* isolated system of one neutral potassium atom and one neutral cadmium atom, lowest electronic state found, relative to the separate atoms: scalar-relativistic ωB97M-V (remark: not checked against measurements) interaction energy at a separation of 2 Å 4.917 eV, interaction energy at a separation of 2.2 Å 2.927 eV, interaction energy at a separation of 2.4 Å 1.739 eV, interaction energy at a separation of 2.6 Å 0.976 eV, interaction energy at a separation of 2.8 Å 0.510 eV, interaction energy at a separation of 3 Å 0.232 eV
* reaction H2* + Br* → HBr* + H* on Si/Ti-terminated C54-TiSi2(131) (axes a < b < c): harmonic transition-state theory on r2SCAN+rVV10//rev-vdW-DF2 (remark: the same calculation in rev-vdW-DF2 missed its lab check on barriers; DFT didn't follow the whole path) base-10 logarithm of the per-site forward rate constant in s⁻¹ at 200 °C and unit coverages -9.6, base-10 logarithm of the per-site forward rate constant in s⁻¹ at 300 °C and unit coverages -5.7, base-10 logarithm of the per-site forward rate constant in s⁻¹ at 400 °C and unit coverages -2.9
* SiMe4 adsorbed on bare monoclinic HfO2(-111), coverage 0.76 per nm², intact: r2SCAN+rVV10 shortest H-Hf bond length between adsorbate and surface 2.59 Å
* gas-phase dissociative electron attachment e⁻ + triaz → CH3CHNNNCH(CH3)2 + CH3⁻, parent molecule: the neutral radical of the 1,3-diisopropyltriazenido ligand: ωB97M-V//ωB97X-D3(BJ) (remark: not checked against measurements) thermochemical threshold at 0 K 1.09 eV
* distorted cubic TaN(100) without adsorbates, F atom (in F6Mo; bonded to Mo; one of 2 alike) of reacted MoF6 (split into F5Mo (on N and Ta) and F (on Ta)), coverage 0.65 per nm²: r2SCAN ΔSCF on r2SCAN+rVV10 geometries (remark: not checked against measurements; the thin slab distorts; the surface is metastable, as it has a lower form; the slab is probably too thin, so it may be 0.4 eV off; other products may be lower) F 1s XPS chemical shift referenced to F bonded to Mo in the free MoF6 molecule after addition of the adsorbate-free surface's work function -6.44 eV, initial-state contribution to the F 1s core-level shift relative to F bonded to Mo in gas-phase MoF6, with the work function of the adsorbate-free surface added -4.11 eV, F 1s BE shift due to final-state effects, referenced to F bound to Mo in MoF6 vapor (WF of the adsorbate-free surface added to the BE) -2.33 eV
* bixbyite In2O3, F_O-Mg_In pair, charge +1, spin 1/2, on the In site with 6 O at a mean 2.18 Å, about C1 symmetry, nucleus: In with 6 O at 2.12 to 2.29 Å, 2.29 Å from the atom with the most spin: PBEsol on HSE06 geometries C_Q(¹¹⁵In) 144 MHz, spin-up minus spin-down electron count in the atom's Voronoi cell -0.004 electrons
* bare amorphous Al2O3, tetrakis(dimethylamido)hafnium adsorbed on a full inhibitor layer of (dimethylamino)trimethylsilane (bound by SiMe3(NMe2) → SiC4H12N* + CH3*; 0.9 per nm²), 1.11 nm² cell, gas at 10 Pa: transition-state theory on ωB97M-V//r2SCAN+rVV10 (remark: not checked against measurements; one patch of a glass that a learned potential made; with estimated vibrations) log10(equilibrium coverage) of the molecularly adsorbed species at 250 °C, as a fraction of sites and with reactions neglected -4.1
* F on O's site in amorphous In-Ga-Zn oxide (In:Ga:Zn = 4:1:1): DD-PBE0 (remark: a learned potential made the glass; not checked against measurements; some sites trap no further electrons; some of its traps are shallow in r2SCAN, and may ionise in a larger cell) std. dev. of the charge-state transition level ε(+1/-1) over sites 0.37 eV
* amorphous InGaO_x (In/Ga = 1/2), O atom (bonded to 3 In and 1 Ga; 3.39 Å from the defect) at an O vacancy holding one H (charge +1; as H on metal; the missing O was bonded to 2 In and 1 Ga; nearest metals Ga at 1.9 Å, In at 2.2 Å, In at 2.4 Å, Ga at 3.0 Å and Ga at 3.4 Å): LAK on r2SCAN geometries (remark: such values missed their lab check; a learned potential made the glass; the sign means little, as η is near 1) nuclear quadrupole coupling constant C_Q of ¹⁷O 2.30 MHz
* gas-phase DEA pathway of CH2FCHF with CH2F⁻ as the ionic fragment and CHF as the neutral fragment, parent molecule: 1,2-difluoroethyl radical: ωB97M-V//ωB97X-D3(BJ) (remark: not checked against measurements) thermochemical threshold at 0 K 3.52 eV
* single H atom trapped in an O vacancy in low-density amorphous InGaZnO4 (5.24 g cm⁻³), charge +1, with H bonded to Ga at 1.57 Å, and 2.76 Å from the nearest O: r²SCAN (remark: a learned potential made the glass; this method's wavenumbers just missed their lab check) highest harmonic vibrational frequency of H 1865 cm^-1, H Bader charge -0.40 e
* H2O_ad → OH_ad + H_ad on Al-terminated γ-TiAl (110): rev-vdW-DF2 (remark: not checked against measurements) surface reaction energy ΔE, each adsorbate in its own cell -1.29 eV
* otherwise H-terminated Si(001)-(2×1) with rebonded SB steps, reaction SiH2Cl* + H* → SiH2* + HCl(g) (elimination from an adsorbed fragment; the group's Cl leaves with the other site's H, and its Si atom bonds to that site) at two neighbouring rebonded atoms at a step's foot (Si-SiH2Cl and Si-H), 4.73 nm² cell: transition-state theory on r2SCAN+rVV10 (remark: not checked against measurements) log10 k (k in s⁻¹) at 400 °C -7.6, log10 k (k in s⁻¹) at 600 °C -2.9, log10 k (k in s⁻¹) at 800 °C 0.1, log10 k (k in s⁻¹) at 1000 °C 2.2
* hexagonal Ru in P63/mmc, freestanding 1.22 nm thick membrane with (11-20) surface orientation, made, 9 atomic layers, 300 K, current along [0001]: r²SCAN (remark: not checked against measurements; magnetic here, unlike the bulk, perhaps spuriously; functionals differ widely on its moments) width-normalized ballistic conductance 17.3 G₀/nm, area-normalized ballistic conductance 1.10 ×10¹⁵ S/m², area-normalized ballistic conductance relative to bulk 0.655, conductivity normalised by its bulk value at the same constant τ 0.367, ratio of majority-spin to total ballistic conductance 52 %
* gas-phase dissociative electron attachment e⁻ + GaCl(OMe) → Ga(OMe) + Cl⁻: PBE0-D3(BJ)//ωB97X-D3(BJ) (remark: not checked against measurements) thermochemical threshold at 0 K -1.30 eV
* gas-phase dissociative electron attachment e⁻ + Ge2 → Ge⁻ + Ge, parent molecule: digermanium: PBE0-D3(BJ)//ωB97X-D3(BJ) (remark: not checked against measurements; an atom's spin-orbit lowering may be too small) thermochemical threshold at 0 K 1.52 eV
* gas-phase reaction ReO3Me → ReO2Me + O: CCSD(T)//PBE0-D3(BJ) (remark: not checked against measurements; a ground state's spin is unsure) bond dissociation enthalpy at 298 K 635.3 kJ mol⁻¹
* 4H-SiC, Tc_Si, in its lowest form at each charge: HSE (remark: not checked against measurements) lowest eigenvalue of the elastic dipole tensor in charge state +1, with the Fermi level at the VBM (positive for lattice expansion) 2.9 eV, elastic dipole P_mid (intermediate eigenvalue, positive for outward expansion of the crystal), charge +1, E_F = VBM 9.7 eV, largest eigenvalue of the defect force-dipole tensor at charge +1, with the Fermi level at the valence band edge (positive when the defect expands the lattice) 9.7 eV
* dissociation step *Al(C2H5)I → *AlI + *C2H5 on the (111) facet of Al3Sc terminated by both Al and Sc: rev-vdW-DF2 Al-C bond length in the transition state (breaking bond) 2.60 Å, modulus of the imaginary harmonic frequency of the transition structure on a rigid slab 129 cm^-1, q_Bader(ads) at the TS -1.06 e, ΔE_ZPE‡ for the forward reaction -0.04 eV
* silver at the commensurate interface between Cu(111) and the Ta-terminated (0001) surface of trigonal Ta2N, one solute atom per 0.72 nm², matched at 13:9 surface cells, rotated by 13.9°, Ta2N strained by -1.2% and -1.2%: GGA-PBEsol (remark: the same calculation in r2SCAN missed its lab check; an idealized interface, with no sites tried inside the Ta2N; the conductor would break within itself first) change in Griffith work of interfacial separation per solute atom (Rice-Wang, negative if embrittling), solute on the Ta2N fracture surface -0.53 eV
* cubic Ta in Im-3m, vacancy-mediated Mg diffusion on the Ta sublattice, path: the lowest for long-range travel: GGA-PBEsol (remark: a rival form or path lies close; this method missed its lab check) migration energy E_m at ΔV/V_0 = -1.5% (hydrostatic) 0.791 eV, migration energy E_m at ΔV/V_0 = +1.5% (hydrostatic) 0.775 eV, migration energy at -2% biaxial strain in the (110) plane for the most favorable orientation 0.693 eV, migration energy at +2% biaxial strain in the (110) plane for the most favorable orientation 0.658 eV, activation energy for migration in the most favorable orientation, uniaxially stressed along [100] to -1% strain 0.777 eV, activation energy for migration in the most favorable orientation, uniaxially stressed along [100] to +1% strain 0.777 eV
* single hydrogen solute atom on a substitutional site 2.2 Å below the (111) surface of rhodium, H sits at the side of the vacancy, whose formation is included: r2SCAN+rVV10 on rescaled rev-vdW-DF2 geometries (remark: the same calculation in rev-vdW-DF2 missed its lab check on pure metals; the slab may have a lower magnetic state) substitution energy (H taken from gaseous ½ H2, Rh returned to solid Rh) 1.37 eV, segregation energy relative to the equivalent site 4.3 Å below the surface (negative if this site is favored) -0.54 eV
* substitutional nitrogen impurity (N_O) in amorphous In-Ga-Zn-O of composition In:Ga:Zn = 1:2:1, at an O site originally bonded to Ga at 1.88 Å, Zn at 2.03 Å, Zn at 2.12 Å, In at 2.32 Å, Fermi level at the conduction band minimum, against ½N2 and ½O2: HSE06 (relaxed in HSE06) (remark: a learned potential made the glass; not checked against measurements, and a related check on crystals missed; one site in one model) formation energy at charge +1 6.00 eV, formation energy at charge 0 4.81 eV, formation energy at charge -1 3.14 eV
* GaN(10-10) with NH2 on every surface Ga and H on every surface N, one per atom, reaction NH2* + aniline → NHPh* + NH3 (surface group's replacement), 0.99 nm² cell: RPBE//r2SCAN+rVV10 (remark: not checked against measurements) surface reaction barrier from the adsorbed reactant, E_act 2.05 eV, saddle-point energy relative to the separated reactants 2.17 eV, activation energy of the reverse reaction starting from the adsorbed products 1.79 eV, E_a,overall incl. desorption (largest energy increase from any state to a later one) 2.20 eV